With PBE, we obtain for orthorhombic MnFeNi2 (Pmmm) (+2% biaxial strain parallel to (100)) a mean atomic volume of 12.2 Å³/atom. Calculations on monoclinic HZO (Pc) with WC (remark: doubtful: it includes the strain energy of another functional's geometry) yield a formation enthalpy of -3.55 eV/atom. Calculations on Janus SnSSe with PBE+D3(BJ) yield a C33 of 31.24 GPa and a C44 of 10.98 GPa. With PBE, we obtain for a 2D slab of ReMoO6 a ⟨d_NN⟩ of 1.812 Å, a height difference Δz between the highest and lowest atoms of 6.317 Å, an a of 3.761 Å, a b lattice parameter of 3.783 Å and an average nearest-neighbor distance at the 5-coordinate Re site of 1.870 Å.